Computed values

Q: What does hybrid DFT (HSE06) give for a substitutional Te impurity at the S site (Te<sub>S</sub>) in triclinic Ge<sub>4</sub>Se<sub>3</sub>S [P-1] (ordered alloy)?
A: The nearest-neighbor Te-Ge distance (charge state 0) is 2.71 Å and the distance of the Te atom from the lattice site, charge 0 is 0.17 Å.